r2SCAN+rVV10 predicts that an unsupported (100) nanosheet comprising 6 cationic layers of orthorhombic Pca21-Hf0.5Zr0.5O2 (polarization along the c axis, alternating Hf/Zr layers, coverage of 2 NH3 per 26 Å² on each surface) (remark: not checked against measurements; sensitive to the arrangement of H) has a vacuum level at the polarization's positive face minus that at its negative face of -0.71 eV and a change in ionisation energy from the bare film (from the bulk band edge, mean of both faces) of -3.38 eV.

r2SCAN+rVV10 predicts that an unsupported (101) nanosheet comprising 6 cationic layers of orthorhombic Pca21-HfO2 (spontaneous polarization along c, positive termination takes up 1 OH⁻ and negative termination 1 H⁺, both per 36 Å²) (remark: not checked against measurements; sensitive to the arrangement of H) has a vacuum level at the polarization's positive face minus that at its negative face of 0.12 eV and a change in ionisation energy from the bare film (from the bulk band edge, mean of both faces) of -0.41 eV.